With transition-state theory on rev-vdW-DF2//r2SCAN+rVV10, we obtain for the reaction [C2H3O2]* + MoF6 → F* + [C2H3O2]MoF5 at a full inhibitor layer of acetic acid (bound by AcOH + OH* → C2H3O2* + H2O; 3.4 per nm²), less one molecule per cell, on a-SiO₂ (4.1 OH/nm²) (at a gas pressure of 10 Pa, in a 1.45 nm² simulation cell) (remark: not checked against measurements; from a constrained structure, not a true saddle; one patch of a glass that a learned potential made; the slab has a lower form; with estimated vibrations) a lg(r_net / s⁻¹) per site, competing pathways excluded, T = 250 °C of -7.1, a lg(r_net / s⁻¹) per site, competing pathways excluded, T = 400 °C of -5.5 and a lg(r_net / s⁻¹) per site, competing pathways excluded, T = 550 °C of -4.5.

Calculations on the reaction Ru(tmm)(CO)3 → Ru(tmm)(CO)2* + CO* (Ru(tmm)(CO)3 = tricarbonyl(trimethylenemethane)ruthenium) at a full inhibitor layer of CF3COOH (bound by CF3COOH → C2O2F3* + ½ H2; 6.3 per nm²) on clean Ru(0001) surface (at a gas pressure of 10 Pa, in a 1.57 nm² simulation cell) with transition-state theory on rev-vdW-DF2//r2SCAN+rVV10 (remark: not checked against measurements; a structure isn't fully relaxed; a surface atom is drawn up, over an unknown barrier; from a constrained structure, not a true saddle; its electronic state is in doubt; other bonds change too; the final products' energy is unknown; the inhibitors move aside, over an unknown barrier; the top may be a constrained point on the way into the layer; with estimated vibrations) yield a lg(r_net / s⁻¹) per site, competing pathways excluded, T = 150 °C of -71.9, a lg(r_net / s⁻¹) per site, competing pathways excluded, T = 250 °C of -58.4 and a lg(r_net / s⁻¹) per site, competing pathways excluded, T = 350 °C of -49.2.

With transition-state theory on optB88-vdW//r2SCAN+rVV10, we obtain for the reaction Hf(NMe2)4 → HfC8H24N4(H2)* (in which the surface's O-H bond parts, with what it took from the surface in brackets; Hf(NMe2)4 = tetrakis(dimethylamido)hafnium) at a full inhibitor layer of trimethoxy(propyl)silane (bound by Si(nPr)(OMe)3 + H* → SiC5H13O2* + CH4O; 1.6 per nm²), less one molecule per cell, on a-Ta₂O₅ (4.7 OH/nm²) (at a gas pressure of 10 Pa, in a 1.27 nm² simulation cell) (remark: not checked against measurements; one patch of a glass that a learned potential made; the product can fall back, so it assumes a further step that takes 1 s; the slab has a lower form; with estimated vibrations) a lg(r_net / s⁻¹) per site, competing pathways excluded, T = 150 °C of 0.1, a lg(r_net / s⁻¹) per site, competing pathways excluded, T = 250 °C of -3.7 and a lg(r_net / s⁻¹) per site, competing pathways excluded, T = 350 °C of -6.3.

With transition-state theory on rev-vdW-DF2//r2SCAN+rVV10, we obtain for the reaction [C5H7O2]* + HfCp(OMe)3 → OMe* + [C5H7O2]Hf(C5H5)(OMe)2 (HfCp(OMe)3 = (cyclopentadienyl)trimethoxohafnium) at a full inhibitor layer of acetylacetone (enol) (bound by Hacac + NH2* → C5H7O2* + NH3; 3.4 per nm²), less one molecule per cell, on amorphous Si₃N₄, surface groups: 4.3 NH₂/nm² + 4.3 NH/nm² (at a gas pressure of 10 Pa, in a 1.16 nm² simulation cell) (remark: not checked against measurements; an unconfirmed saddle; its edge-sharing tetrahedra may be unusually reactive; one patch of a glass that a learned potential made; the slab has a lower form; with estimated vibrations) a lg(r_net / s⁻¹) per site, competing pathways excluded, T = 150 °C of -31.2, a lg(r_net / s⁻¹) per site, competing pathways excluded, T = 250 °C of -26.3 and a lg(r_net / s⁻¹) per site, competing pathways excluded, T = 350 °C of -23.0.

With transition-state theory on r2SCAN+rVV10, we obtain for the reaction O-H* + HfCl4 → O-HfCl3* + HCl at a full inhibitor layer of trimethoxy(propyl)silane (bound by Si(nPr)(OMe)3 + H* → SiC5H13O2* + CH4O; 2.5 per nm²) on a-HfO₂ (6.7 OH/nm²) (at a gas pressure of 10 Pa, in a 1.19 nm² simulation cell) (remark: not checked against measurements; from a constrained structure, not a true saddle; one patch of a glass that a learned potential made; the true top may be higher; with estimated vibrations) a lg(r_net / s⁻¹) per site, competing pathways excluded, T = 150 °C of -6.6, a lg(r_net / s⁻¹) per site, competing pathways excluded, T = 250 °C of -5.6 and a lg(r_net / s⁻¹) per site, competing pathways excluded, T = 350 °C of -4.9.

With transition-state theory on r2SCAN+rVV10, we obtain for the reaction O-[C3H7Cl2Si]* + MoCl5 → O-MoCl4* + [C3H7Cl2Si]Cl at a full inhibitor layer of trichloro(propyl)silane (bound by Si(nPr)Cl3 + H* → SiC3H7Cl2* + HCl; 2.7 per nm²), less one molecule per cell, on a-Al₂O₃ (7.2 OH/nm²) (at a gas pressure of 10 Pa, in a 1.11 nm² simulation cell) (remark: not checked against measurements; an unconfirmed saddle; one patch of a glass that a learned potential made; the slab has a lower form; with estimated vibrations) a lg(r_net / s⁻¹) per site, competing pathways excluded, T = 250 °C of -4.2, a lg(r_net / s⁻¹) per site, competing pathways excluded, T = 400 °C of -3.5 and a lg(r_net / s⁻¹) per site, competing pathways excluded, T = 550 °C of -3.1.

Calculations on the reaction [C8H20NSi]* + HfCl4 → Cl* + [C8H20NSi]HfCl3* at a full inhibitor layer of butyl(dimethylamino)dimethylsilane (bound by SiMe2(nBu)(NMe2) → SiC8H20N* + ½ H2; 1.3 per nm²) on clean Cu(111) surface (at a gas pressure of 10 Pa, in a 1.48 nm² simulation cell) with transition-state theory on optB88-vdW//r2SCAN+rVV10 (remark: not checked against measurements; the product can fall back, so it assumes a further step that takes 1 s; with estimated vibrations) yield a lg(r_net / s⁻¹) per site, competing pathways excluded, T = 150 °C of -15.8, a lg(r_net / s⁻¹) per site, competing pathways excluded, T = 250 °C of -15.1 and a lg(r_net / s⁻¹) per site, competing pathways excluded, T = 350 °C of -14.6.

Calculations on the reaction HfCp2Me2 → Hf(C5H5)2Me* + Me* (HfCp2Me2 = bis(cyclopentadienyl)dimethylhafnium) at a full inhibitor layer of aniline (bound by aniline → C6H6N* + ½ H2; 2.0 per nm²) on clean W(110) surface (at a gas pressure of 10 Pa, in a 1.48 nm² simulation cell) with transition-state theory on optB88-vdW//r2SCAN+rVV10 (remark: not checked against measurements; from a constrained structure, not a true saddle; the product can fall back, so it assumes a further step that takes 1 s; with estimated vibrations) yield a lg(r_net / s⁻¹) per site, competing pathways excluded, T = 150 °C of -15.9, a lg(r_net / s⁻¹) per site, competing pathways excluded, T = 250 °C of -16.1 and a lg(r_net / s⁻¹) per site, competing pathways excluded, T = 350 °C of -16.1.

Calculations on the reaction Hacac → acac* + H* (by O-H scission; Hacac = acetylacetone (enol)) on a-TiO₂ (4.1 OH/nm²) (at a gas pressure of 10 Pa, in a 1.46 nm² simulation cell) with transition-state theory on r2SCAN+rVV10 (remark: this method missed its lab check on sticking probabilities; no saddle was found; one patch of a glass that a learned potential made; the product can fall back, so it assumes a further step that takes 1 s) yield a lg(r_net / s⁻¹) per site, competing pathways excluded, T = 150 °C of 0.6, a lg(r_net / s⁻¹) per site, competing pathways excluded, T = 250 °C of -2.3, a lg(r_net / s⁻¹) per site, competing pathways excluded, T = 350 °C of -4.2 and a lg(r_net / s⁻¹) per site, competing pathways excluded, T = 450 °C of -5.6.

With transition-state theory on rev-vdW-DF2//r2SCAN+rVV10, we obtain for the reaction O-H* + MoCl5 → O-MoCl4* + HCl at a full inhibitor layer of butylphosphonic acid (bound by BuPO3H2 + OH* → PC4H10O3* + H2O; 1.4 per nm²) on amorphous WO₃ surface bearing 4.1 OH groups per square nanometer, a model of the native oxide on W metal (at a gas pressure of 10 Pa, in a 1.46 nm² simulation cell) (remark: not checked against measurements; from a constrained structure, not a true saddle; one patch of a glass that a learned potential made; the products lie above the transition state; the separated products may be too high; with estimated vibrations) a lg(r_net / s⁻¹) per site, competing pathways excluded, T = 250 °C of -4.2, a lg(r_net / s⁻¹) per site, competing pathways excluded, T = 400 °C of -2.9 and a lg(r_net / s⁻¹) per site, competing pathways excluded, T = 550 °C of -2.2.